Calculated properties

Within HSE06-D3(BJ)//r2SCAN+rVV10 with a CCSD(T) cluster correction, the etch step (*O)3Si(OH) + HF(g) + H2O(g) → (*O)3SiF + H2O(g) + H2O(g) (HF replacing OH, with H2O as the proton's relay) on amorphous SiO2 terminated with free OH groups at 1.4 per nm² (initial coordination shell of the reacting Si: 4 O at 1.62, 1.63, 1.65 and 1.66 Å, scissile bond 1.62 Å, supercell area 1.45 nm²) (remark: not checked against measurements; one patch of a glass that a learned potential made; one site of one small amorphous model; the surface is metastable, as it has a lower form) is found to have a co-adsorption energy of both molecules before reaction (negative if bound) of -1.15 eV, a reaction energy (from the separated reactants to the separated products) of -0.39 eV, a reaction energy (from the separated reactants to the adsorbed products, before desorption) of -1.05 eV and a desorption energy of both gaseous products of 0.66 eV.

Within r2SCAN+rVV10, the etch step *ZnF2 + *O + HF(g) + H2O(g) → *ZnF2-F + *O-H + H2O(g), where F is shared with Zn and Zn (HF splitting its H-F bond over ZnF2 and O, with H2O as the proton's relay) on fluorinated wurtzite ZnO(0001), with 5.6 bridging F per nm² (1.08 nm^2 surface supercell) (remark: not checked against measurements; other bonds change too; the polar slab has an unscreened field; the product isn't quite the equation's) is found to have a reaction energy (from the separated reactants to the separated products) of -0.89 eV, a reaction energy (from the separated reactants to the adsorbed products, before desorption) of -2.06 eV and a desorption energy of the gaseous product of 1.17 eV.

Within HSE06 on r2SCAN geometries, an H atom (of a hydroxyl; nearest O at 0.986 and 1.72 Å; its O has In at 2.17 Å (which has 6 O), In at 2.27 Å (5 O), Zn at 2.34 Å (5 O)) at interstitial H (charge -1; as a hydroxyl; nearest metals Ga at 2.4 Å, In at 2.6 Å, In at 2.7 Å, In at 2.7 Å and In at 3.2 Å) in amorphous In-Ga-Zn-O (In:Ga:Zn = 10:1:1) (remark: such values missed their lab check, which had only other elements; a learned potential made the glass; metals trap two of the electrons, and in HSE06 such forms are almost never as stable as charge +1; includes a lasting rearrangement of the glass) is found to have a quadrupole coupling C_Q of ²H of 0.223 MHz and a field-gradient asymmetry η of 0.02.

the reaction in which ClO⁻ in water oxidizes the silicon–silicon bond of the Si model cluster Si(SiH3)2F-SiH3 (3 more waters included explicitly, 1 mol dm⁻³ etchant, oxidation proceeds stepwise) was studied in ωB97M-V/SMD//B3LYP-D4 (remark: this method missed its lab check; rough, as its top isn't a saddle; only the oxidant's O transfer was searched, and its Cl transfer may be much faster), where its Gibbs energy barrier at 25 °C (largest rise from the reactants or any minimum reached first) equals 33.6 kJ/mol, its log10 of the Eyring rate per bond in s⁻¹ (25 °C, 1 mol/L of etchant) equals 6.9 and its log10 of the second-order Eyring rate constant per bond in L mol⁻¹ s⁻¹ (25 °C, dilute limit) equals 6.9.